{"formula": "orthorhombic BiLaS3", "sg": "Pnma", "xc": "HSE06+D3", "calculated band gap [eV]": 2.14}
{"formula": "orthorhombic Eu2ReC3H", "sg": "Immm", "xc": "DFT (r2SCAN)", "volume [Å³ per atom]": 13.9}